Calculated properties

- cubic NbC (space group Fm-3m, no. 225), Co_i: r2SCAN (remark: not checked against measurements) dissolution energy of Co, referenced to bulk Co 3.81 eV
- trigonal W2C (space group P-31m, no. 162), Si_C, the lowest of the inequivalent sites, rich limits set by the pure elements or spontaneous vacancies, ignoring other compounds: RPBE on r²SCAN geometries (remark: not checked against measurements) solution energy of Si under W-rich conditions, relative to bulk Si 3.31 eV, solution energy of Si under C-rich conditions, relative to bulk Si 3.41 eV
- Cu atom inserted into amorphous AlN, charge +1, Fermi level at mid-gap, mean over cells' lowest sites: HSE06 on r²SCAN geometries (remark: not checked against measurements; a learned potential made the glass) dissolution energy with respect to a free Cu atom -2.38 eV
- tetragonal Ta4N3 (space group I4/mmm, no. 139), Mo_i, an ordered alloy: RPBE on r²SCAN geometries (remark: not checked against measurements) dissolution energy of Mo, referenced to bulk Mo 7.89 eV
- a-SiC:H (42 at.% H, Si40C44H60), one CO molecule, at one cell's lowest site, centred 2.84 Å from the nearest atom of the undisturbed glass, closest contact O to H 2.60 Å: r²SCAN on r²SCAN+rVV10 geometries (remark: not checked against measurements; the glass is a bond-switching model; for the intact gas, which may also react with the glass) solution energy E_sol (gas-phase reference, negative = bound) -0.10 eV
- Al3Sc (space group Pm-3m), O trapped at a vacancy of Al, O next to 3 Al and 2 Sc, including the vacancy's formation, O taken from H2O with release of H2, removed Al referred to the pure element: RPBE on rescaled r²SCAN geometries (remark: not checked against measurements) solution energy E_sol excluding zero-point energy 0.91 eV, ΔE_sol (with r2SCAN ZPE correction) 0.68 eV
- tetragonal MoSi2 (space group I4/mmm, no. 139), Li_Mo: r2SCAN (remark: not checked against measurements; may not be converged with the cell's size) solution energy of Li relative to bulk Li and bulk Mo 2.93 eV
- orthorhombic TiSi2 (space group Fddd, no. 70), Co_Si: PBEsol on r²SCAN geometries (remark: not checked against measurements) solution energy of Co relative to bulk Co and bulk Si 1.63 eV
- 7 at.% F-doped silica glass (SiOF) modeled as Si36F8O68, one HCl molecule, at one cell's lowest site, centred 3.05 Å from the nearest atom of the undisturbed glass, closest contact H to O 2.02 Å: PBE0-D3(BJ) on r²SCAN+rVV10 geometries (remark: not checked against measurements; the glass is a bond-switching model) solution energy E_sol (gas-phase reference, negative = bound) -0.37 eV
- one additional In atom in an H-free amorphous SiOC network with 9% C, charge 0, mean over cells' lowest sites: r²SCAN+rVV10 on r²SCAN geometries (remark: not checked against measurements; the glass is a bond-switching model; charge or spin leaves the guest in some cells) dissolution energy relative to bulk In 1.48 eV, dissolution energy with respect to a free In atom -1.16 eV
- interstitial Ni atom in amorphous hydrogenated silicon carbonitride, a-SiCN:H, containing 39 at.% H, charge +2, Fermi level at mid-gap, mean over cells' lowest sites: r2SCAN (remark: not checked against measurements; the glass is a bond-switching model; the glass settled further in some cells) dissolution energy relative to bulk Ni 4.11 eV, dissolution energy with respect to a free Ni atom -0.48 eV
- amorphous Si42C10O64 cell representing H-free SiOC with 9 at.% C, one Ar atom, at one cell's lowest site, centred 3.33 Å from the nearest atom of the undisturbed glass, closest contact Ar to O 3.33 Å: r²SCAN on r²SCAN+rVV10 geometries (remark: not checked against measurements; the glass is a bond-switching model) solution energy E_sol (gas-phase reference, negative = bound) -0.08 eV
- cubic IrAl (space group Pm-3m, no. 221), F_i, most stable site, F next to 2 Al and 2 Ir, F taken from F2 gas: r²SCAN+rVV10 on rescaled r²SCAN geometries (remark: not checked against measurements; the real crystal is probably full of vacancies, unlike this ideal one) solution energy E_sol excluding zero-point energy 1.92 eV, ΔE_sol (with r2SCAN ZPE correction) 1.97 eV
- one extra Co atom in amorphous SiC:H containing 42% H, charge +1, Fermi level at mid-gap, mean over cells' lowest sites: r2SCAN (remark: not checked against measurements; the glass is a bond-switching model) dissolution energy relative to bulk Co 2.26 eV, dissolution energy with respect to a free Co atom -2.37 eV
- amorphous sp²-BN, one Ar atom, at one cell's lowest site, centred 2.85 Å from the nearest atom of the undisturbed glass, closest contact Ar to B 3.09 Å: rev-vdW-DF2 on r²SCAN+rVV10 geometries (remark: not checked against measurements; the glass is a bond-switching model; bonds of the glass change; counted from a lower form of the glass) solution energy E_sol (gas-phase reference, negative = bound) -0.17 eV
- a-InGaZnO4, one He atom, at one cell's lowest site, centred 1.87 Å from the nearest atom of the undisturbed glass, closest contact He to O 2.38 Å: rev-vdW-DF2 on r²SCAN+rVV10 geometries (remark: not checked against measurements; a learned potential made the glass; bonds of the glass change) solution energy E_sol (gas-phase reference, negative = bound) 0.51 eV
- cubic NiAl (space group Pm-3m, no. 221), N_i, most stable site, N taken from NH3 with release of H2: PBEsol on rescaled r²SCAN geometries (remark: not checked against measurements) solution energy E_sol excluding zero-point energy 2.52 eV, ΔE_sol (with r2SCAN ZPE correction) 2.11 eV
- cubic TiC (space group Fm-3m, no. 225), Cu_C: r2SCAN (remark: not checked against measurements) Cu impurity formation energy, referenced to bulk Cu and diamond 3.47 eV
- a-Si4O5N2, one CO2 molecule, at one cell's lowest site, centred 2.55 Å from the nearest atom of the undisturbed glass, closest contact C to O 2.62 Å: PBE0-D3(BJ) on r²SCAN+rVV10 geometries (remark: not checked against measurements; a learned potential made the glass; for the intact gas, which may also react with the glass) solution energy E_sol (gas-phase reference, negative = bound) -0.26 eV
- an extra Sb atom in amorphous SiO2, charge +1, Fermi level at mid-gap, mean over cells' lowest sites: HSE06 on r²SCAN geometries (remark: not checked against measurements; a learned potential made the glass) dissolution energy with respect to a free Sb atom 0.39 eV
- amorphous SiBCN with 8% H (modelled as Si28B24N54C8H10), one HF molecule, at one cell's lowest site, centred 2.56 Å from the nearest atom of the undisturbed glass, closest contact H to N 1.70 Å: r²SCAN+rVV10 (remark: not checked against measurements; the glass is a bond-switching model; for the intact gas, which may also react with the glass) solution energy E_sol (gas-phase reference, negative = bound) -0.78 eV, ZPE term in the dissolution energy 0.06 eV
- PtAl2 (space group Fm-3m), interstitial C, most stable site, C next to 1 Pt and 4 Al, host Pt displaced off the lattice sites, C taken from CH4 with release of H2: PBEsol on rescaled r²SCAN geometries (remark: not checked against measurements; a lower, broken-up form of the interstitial isn't counted) solution energy E_sol excluding zero-point energy 4.17 eV, ΔE_sol (with r2SCAN ZPE correction) 3.63 eV
- Nb2N (space group P-31m), interstitial Ni: optB86b-vdW on r²SCAN geometries (remark: not checked against measurements) dissolution energy of Ni, referenced to bulk Ni 2.96 eV
- an extra Cu atom in hydrogenated amorphous silicon carbonitride (SiCN:H) with 39% H, charge -1, Fermi level at mid-gap, mean over cells' lowest sites: r²SCAN+rVV10 on r²SCAN geometries (remark: not checked against measurements; the glass is a bond-switching model) dissolution energy relative to bulk Cu 1.75 eV, dissolution energy with respect to a free Cu atom -2.38 eV
- Ti5Si3 (space group P63/mcm), Zn on Ti's site, the lowest of the inequivalent sites, rich limits set by the pure elements or spontaneous vacancies, ignoring other compounds: r2SCAN (remark: not checked against measurements) solution energy of Zn under Ti-rich conditions, relative to bulk Zn 1.83 eV, solution energy of Zn under Si-rich conditions, relative to bulk Zn 0.53 eV
- cubic Mo (space group Im-3m, no. 229), bound vacancy–carbon pair, C next to 5 Mo, including the vacancy's formation, C taken from CH4 with release of H2: RPBE on rescaled r²SCAN geometries (remark: not checked against measurements) solution energy E_sol excluding zero-point energy 3.98 eV, ΔE_sol (with r2SCAN ZPE correction) 3.43 eV
- cubic Al (space group Fm-3m, no. 225), B_i, most stable site, B next to 6 Al, B taken from α-rhombohedral B: RPBE on rescaled r²SCAN geometries (remark: the same calculation in r2SCAN missed its lab check on heats of solution) solution energy E_sol excluding zero-point energy 1.47 eV
- tetragonal TiAl3 (space group I4/mmm, no. 139), F_i, most stable site, F next to 2 Al and 1 Ti, F taken from F2 gas: PBEsol on rescaled r²SCAN geometries (remark: not checked against measurements) solution energy E_sol excluding zero-point energy -1.30 eV, ΔE_sol (with r2SCAN ZPE correction) -1.26 eV
- TaN (space group P-6m2), interstitial Co: r2SCAN (remark: not checked against measurements) dissolution energy of Co, referenced to bulk Co 6.79 eV
- Ga atom inserted into amorphous AlN, charge 0, mean over cells' lowest sites: PBEsol on r²SCAN geometries (remark: not checked against measurements; a learned potential made the glass; charge or spin leaves the guest in some cells) dissolution energy relative to bulk Ga 1.72 eV, dissolution energy with respect to a free Ga atom -1.34 eV
- Ir (space group Fm-3m), He trapped at a vacancy, He next to 12 Ir, including the vacancy's formation, He taken from He gas: PBEsol on rescaled r²SCAN geometries (remark: not checked against measurements) solution energy E_sol excluding zero-point energy 3.34 eV, ΔE_sol (with r2SCAN ZPE correction) 3.43 eV
- Al atom inserted into amorphous La2O3, charge +3, Fermi level at mid-gap, mean over cells' lowest sites: DD-PBE0 on r²SCAN geometries (remark: not checked against measurements; a learned potential made the glass; the glass settled further in some cells) dissolution energy with respect to a free Al atom -9.18 eV